First-principles data

formula & system & functional & remark & XPS chemical shift ΔEb of the Ga 2p level relative to its mean in the defect-free film [eV] \\
\hline
InGaZnO4 quenched into the amorphous state at 270 K ps⁻¹ & Ga atom (neighbours O at 1.83, 1.84, 1.85 and 1.87 Å; nearest metal Zn at 3.01 Å; 2.47 Å from the defect) at interstitial H (charge +1; as a hydroxyl; nearest metals Ga at 2.5 Å, In at 2.7 Å, Zn at 3.0 Å, In at 3.2 Å and Ga at 3.6 Å) & LAK ΔSCF on r2SCAN geometries & not checked against measurements; a learned potential made the glass; without the cell's charged background, about 0.2 eV higher per unit of positive charge & 0.26 \\